At the ωB97X-D3(BJ) level, the reactant adduct in the vapor-phase ligand-exchange step Ir(CH3)F5 + Al(CH3)3 → Ir(CH3)2F4 + Al(CH3)2F (quartet) shows a Ir-F distance (bond that the reaction breaks) of 2.27 Å, a Ir-F Mayer bond order (bond that the reaction breaks) of 0.14, a Al-C distance (bond that the reaction breaks) of 2.36 Å, a Al-C Mayer bond order (bond that the reaction breaks) of 0.46, a Ir-C distance (bond that the reaction forms) of 3.99 Å and a Ir-C Mayer bond order (bond that the reaction forms) of 0.00.